two-layer SnSb₂Te₄ by r2SCAN+rVV10 => normal stiffness Kn 31.3 GPa/nm, interlayer shear stiffness 17.1 GPa/nm, vertical gap between the layers' outermost atomic centres 2.93 angstrom
two-layer NbPdTe₅ by r2SCAN+rVV10 => normal stiffness Kn 48.7 GPa/nm, interlayer shear stiffness 11.1 GPa/nm, vertical gap between the layers' outermost atomic centres 2.32 angstrom
two-layer HfS₂ by r2SCAN+rVV10 => normal stiffness Kn 59.6 GPa/nm, interlayer shear stiffness 16.2 GPa/nm, vertical gap between the layers' outermost atomic centres 3.02 angstrom
two-layer SrBi₂O₄ by r2SCAN+rVV10 (remark: this method failed a lab check: normal stiffness) => normal stiffness Kn 60.3 GPa/nm